ωB97X-D3(BJ) predicts that gaseous GeOF2⁻ (doublet, anion of: difluorooxogermanium) has a zero-point energy E$_{ZP}$ of 0.167 eV.
ωB97X-D3(BJ) gives gaseous RuI2(CO)⁻ (doublet, anion of: carbonyldiiodoruthenium) a zero-point energy E$_{ZP}$ of 0.259 eV, a lowest harmonic vibrational wavenumber of 49 1/cm and a highest ν$_{harm}$ of 2004 1/cm.
ωB97X-D3(BJ) gives gaseous SnCl(OMe) (name: chloro(methoxo)tin) a zero-point energy E$_{ZP}$ of 1.161 eV, a lowest harmonic vibrational wavenumber of 50 1/cm and a highest ν$_{harm}$ of 3115 1/cm.
ωB97X-D3(BJ) predicts that gaseous SiF2(NHMe)⁻ (singlet, anion of: difluoro(methylamido)silicon) has a zero-point energy E$_{ZP}$ of 1.600 eV.
ωB97X-D3(BJ) gives gaseous GaMePh⁺ (singlet, cation of: methyl(phenyl)gallium) a zero-point energy E$_{ZP}$ of 3.477 eV.
ωB97X-D3(BJ) gives gaseous CF3OH⁺ (doublet, cation of: trifluoromethanol) a zero-point energy E$_{ZP}$ of 0.699 eV, a lowest harmonic vibrational wavenumber of 33 1/cm and a highest ν$_{harm}$ of 3472 1/cm.
ωB97X-D3(BJ) gives gaseous W(CO)(N2)⁺ (sextet, cation of: carbonyl(dinitrogen)tungsten) a zero-point energy E$_{ZP}$ of 0.413 eV, a lowest harmonic vibrational wavenumber of 49 1/cm and a highest ν$_{harm}$ of 2468 1/cm.
ωB97X-D3(BJ) predicts that gaseous Zn(NCO) (name: (isocyanato)zinc) has a zero-point energy E$_{ZP}$ of 0.346 eV.
ωB97X-D3(BJ) gives gaseous GeH2(py) (name: dihydrido(pyridine)germanium) a zero-point energy E$_{ZP}$ of 2.879 eV.
ωB97X-D3(BJ) gives gaseous Ti(NH2)4 (name: tetraamidotitanium) a zero-point energy E$_{ZP}$ of 2.694 eV.
ωB97X-D3(BJ) gives gaseous WF4(NH2)⁻ (triplet, anion of: amidotetrafluorotungsten) a zero-point energy E$_{ZP}$ of 0.901 eV, a lowest harmonic vibrational wavenumber of 126 1/cm and a highest ν$_{harm}$ of 3662 1/cm.
ωB97X-D3(BJ) predicts that gaseous Ir(CO)(N2) (name: carbonyl(dinitrogen)iridium) has a zero-point energy E$_{ZP}$ of 0.447 eV, a lowest harmonic vibrational wavenumber of 70 1/cm and a highest ν$_{harm}$ of 2438 1/cm.